Calculated properties

[PBEsol] iron orthoniobate (space group #30) (remark: not the ground state): largest single-site spin moment (m_max) = 3.847 μ_B